Calculated properties

Compound, Symmetry, System, Functional, Calculated Eg (direct) [eV]
TeSO4, Ima2, "(010) surface, 12.3 Å film", r²SCAN, 3.621